Simulation summary

## InSn3 (P63/mmc), (0001) surface, 5.5 Å film
WC results
calculated E_g: 0.00 eV

## HfPtPd2(001) (No. 63), 6.9-Å-thick slab
hybrid DFT (HSE06) results
N(E) within ~0.2 eV of E_F: 0.309 states/eV per atom

## Ba4MgIn(110) (No. 123), 12.0-Å-thick slab
DFT (r2SCAN) results
work function φ: 2.51 eV

## Ta4Nb3V (P4/mmm), neutral Nb vacancy (14-fold site), 32-atom cell, from the pure elements
optB88-vdW results
remark: doubtful: it includes the strain energy of another functional's geometry
defect formation energy: 2.72 eV

## ScPtAg (No. 129), neutral antisite scandium on the silver sublattice (ScAg), cell size N_atoms = 24
SCAN+rVV10 results
N(E) within ~0.4 eV of E_F: 0.522 states/eV per atom

## Zr2TiMoZn2 (Cmmm)
DFT (r2SCAN) results
transverse wave speed c_T in a polycrystalline solid: 2.612 km s⁻¹
Θ_D (elastic): 335.8 K

## In3GaN2As2(010) (No. 8), 7.7-Å-thick slab
DFT (PBEsol) results
surface energy γ: 0.64 J/m²

## Pt3TeS4Se, neutral S vacancy (site 2 of 2) in a sheet, 36-atom cell, from the pure elements
DFT (r2SCAN) results
defect formation energy: 1.96 eV

## Ta5Al3 (No. 69), neutral aluminum vacancy defect (VAl) (9-fold site), cell size N_atoms = 32
hybrid DFT (HSE06) results
N(E) within ~0.4 eV of E_F: 0.405 states/eV per atom

## bcc Fe (Im-3m), (110) surface, 5.9 Å film
DFT (PBEsol) results
net magnetic moment μ: 2.52 μB per atom

## RbInP (No. 12)
optPBE-vdW results
electron effective mass: 0.33 m0

## dithallium carbonate (Tl2CO3) (No. 12), neutral oxygen vacancy defect (VO) (site 2 of 2), cell size N_atoms = 36
DFT (r2SCAN) results
mean radial displacement of the defect's first coordination shell (positive outward): -0.412 angstrom
maximum displacement of a host atom from its unrelaxed position: 1.919 angstrom

## TeAsI (P21/m), sheet, 4 layers
PBEsol+D3(BJ) results
electron affinity χ: 4.46 eV

## MgCo3Al2 (No. 123)
PET-OMat-S (machine-learned potential) results
remark: without LO-TO splitting
highest phonon wavenumber at q = 0 (without LO–TO splitting): 381 1/cm

## Cd2ZnS2Te (P3m1)
PET-OMat-S (machine-learned potential) results
Hill-averaged shear modulus G_H: 18.78 GPa
modulus of elasticity (Hill average): 49.96 GPa
elastic stiffness coefficient c11: 76.47 GPa
elastic stiffness coefficient c12: 40.26 GPa
elastic stiffness coefficient c13: 29.80 GPa
elastic stiffness coefficient c33: 88.40 GPa

## Nb2WMo3 (No. 65)
HISS results
calculated E_g: 0.00 eV